DFT results

InScN2 in R-3m by PBEsol -> average electron effective mass 0.69 m0
SnPb2MgTe3S in Pm by HSE06 -> average electron effective mass 0.15 m0